With r2SCAN, we obtain for In in an interstitial position in cubic CaF2 [Fm-3m] (in the lowest form on its migration path) (remark: depends on the cell's size; a rival form or path lies close; not checked against measurements) a lowest diagonal component of the elastic dipole tensor in its principal axes, for charge state +1 and a Fermi level at the valence band edge (positive if it swells the crystal) of 16.5 eV, an elastic dipole P_mid (intermediate eigenvalue, positive for outward expansion of the crystal), charge +1, EF = VBM of 16.5 eV and a largest principal elastic dipole component, q = +1, Fermi level referenced to and set at the VBM (positive sign for lattice dilation) of 18.8 eV. Calculations on Ge on the Al site neighboring Zr on the Al site in alpha-Al2O3 [R-3c] (in its lowest form at each charge) with DD-r2SCAN (remark: not checked against measurements) yield a lowest diagonal component of the elastic dipole tensor in its principal axes, for charge state -2 and a Fermi level at the valence band edge (positive if it swells the crystal) of 17.4 eV, an elastic dipole P_mid (intermediate eigenvalue, positive for outward expansion of the crystal), charge -2, EF = VBM of 65.9 eV and a largest principal elastic dipole component, q = -2, Fermi level referenced to and set at the VBM (positive sign for lattice dilation) of 65.9 eV. Calculations on vanadium on the Si site in 4H-SiC (in its lowest form at each charge) with HSE06 (remark: not checked against measurements) yield a lowest diagonal component of the elastic dipole tensor in its principal axes, for charge state -1 and a Fermi level at the valence band edge (positive if it swells the crystal) of 8.8 eV, an elastic dipole P_mid (intermediate eigenvalue, positive for outward expansion of the crystal), charge -1, EF = VBM of 8.8 eV and a largest principal elastic dipole component, q = -1, Fermi level referenced to and set at the VBM (positive sign for lattice dilation) of 9.6 eV. Calculations on Mg on the Hf site neighboring Y on the Hf site in monoclinic HfO2 (in its lowest form at each charge) with HSE06 (remark: the pair may not be bound; not checked against measurements) yield a lowest diagonal component of the elastic dipole tensor in its principal axes, for charge state -3 and a Fermi level at the valence band edge (positive if it swells the crystal) of 6.2 eV, an elastic dipole P_mid (intermediate eigenvalue, positive for outward expansion of the crystal), charge -3, EF = VBM of 7.9 eV and a largest principal elastic dipole component, q = -3, Fermi level referenced to and set at the VBM (positive sign for lattice dilation) of 22.1 eV. With PBEsol, we obtain for Ag in an interstitial position in c-BN (in the lowest form on its migration path) (remark: not checked against measurements) a lowest diagonal component of the elastic dipole tensor in its principal axes, for charge state +1 and a Fermi level at the valence band edge (positive if it swells the crystal) of 43.7 eV, an elastic dipole P_mid (intermediate eigenvalue, positive for outward expansion of the crystal), charge +1, EF = VBM of 54.8 eV and a largest principal elastic dipole component, q = +1, Fermi level referenced to and set at the VBM (positive sign for lattice dilation) of 54.8 eV. With r2SCAN, we obtain for Mg on C's site next to S on C's site in C [Fd-3m] (in its lowest form at each charge) (remark: the spin is unsure) a lowest diagonal component of the elastic dipole tensor in its principal axes, for charge state +2 and a Fermi level at the valence band edge (positive if it swells the crystal) of 29.5 eV, an elastic dipole P_mid (intermediate eigenvalue, positive for outward expansion of the crystal), charge +2, EF = VBM of 57.0 eV and a largest principal elastic dipole component, q = +2, Fermi level referenced to and set at the VBM (positive sign for lattice dilation) of 57.3 eV. Calculations on Mg on the Hf site neighboring an O vacancy in ordered Hf0.5Zr0.5O2 [Pc] (an ordered alloy, in its lowest form at each charge) with r2SCAN (remark: the supercell may bias an open shell's anisotropy; not checked against measurements) yield a lowest diagonal component of the elastic dipole tensor in its principal axes, for charge state -1 and a Fermi level at the valence band edge (positive if it swells the crystal) of -3.7 eV, an elastic dipole P_mid (intermediate eigenvalue, positive for outward expansion of the crystal), charge -1, EF = VBM of 2.1 eV and a largest principal elastic dipole component, q = -1, Fermi level referenced to and set at the VBM (positive sign for lattice dilation) of 4.4 eV. With HSE06, we obtain for S on the O site neighboring a Zn vacancy in wurtzite ZnO (in its lowest form at each charge) (remark: not checked against measurements) a minimum principal component of the elastic dipole tensor for q = 0 (positive = expansive) of -2.2 eV, a middle principal value of the elastic dipole tensor Pij at q = 0 (positive = expands the crystal) of 6.4 eV and a highest principal component of the elastic dipole tensor, P_max (charge state 0, positive for expansion of the host) of 9.0 eV.